α-cristobalite SiO2(101) with a single-silanol density of 4.9 nm⁻², band of the O-H stretch of hydrogen-bonded OH bonded to Ge (the lower in wavenumber of 2 such; one mode per cell) at the reacting site after the step Ge-O-H* + Hf(NMe2)4 → Ge-O-Hf(NMe2)3* + HNMe2 (earlier: GeCl4 binds at O-H and loses Cl as HCl, then H2O replaces the grafted group's Cl with OH, releasing HCl (three times)), supercell cross-section 1.6 nm²
functional: r2SCAN+rVV10
remark: not checked against measurements; the product may have lower forms
absolute IR intensity A per cell (E-field perpendicular to the surface): 160 km/mol

β-Si3N4(0001) surface terminated with 6.0 NH2 and 6.0 NH per nm², band of the N-H stretch of hydrogen-bonded NH2 bonded to Si (the lower in wavenumber of 2 such; one mode per cell) at the reacting site before the step N-H* + N-Hf(NH2)3* → (N)2Hf(NH2)2* + NH3 (earlier: HfCl4 binds at N-H and loses Cl as HCl, then NH3 replaces the grafted group's Cl with NH2, releasing HCl (three times)), supercell cross-section 1.5 nm²
functional: r2SCAN+rVV10
remark: not checked against measurements
absolute IR intensity A per cell (E-field perpendicular to the surface): 100 km/mol

hydroxylated α-Al2O3(0001) with a bridging OH density of 15.3 nm⁻², band of the Al-O stretch of OH bonded to two Al (3 modes per cell) at the reacting site after the step O-H* + HfBr4 → O-HfBr3* + HBr, supercell cross-section 1.4 nm²
functional: rev-vdW-DF2
remark: not checked against measurements; the product may have lower forms; less sure, as it couples to atoms that were held
absolute IR intensity A per cell (E-field perpendicular to the surface): 7.3 km/mol

clean Si(001)-2×1, band of the Si-Si stretch of SiH2 bonded to Cl and Si (mixed with the motion of the slab's own bonds; one mode per cell) at the reacting site after the step SiH3Cl(g) → SiH2Cl* + H* (at the two atoms of one dimer (bare Si and bare Si)), 2.4 nm² cell
functional: r2SCAN+rVV10
remark: not checked against measurements; the product may have lower forms
absolute IR intensity A per cell (E-field perpendicular to the surface): 0.3 km/mol

a-InGaZnO4 surface at a coverage of 6.9 OH/nm², band of the W-O stretch of O bonded to Ga and W (mixed with the Ga-O stretch of O bonded to Ga and W; one mode per cell) at the reacting site after the step O-H* + WF6 → O-WF5* + HF, supercell cross-section 1.2 nm²
functional: r2SCAN+rVV10
remark: not checked against measurements; one small patch, and a learned potential made the glass; the product may have lower forms
absolute IR intensity A per cell (E-field perpendicular to the surface): 33 km/mol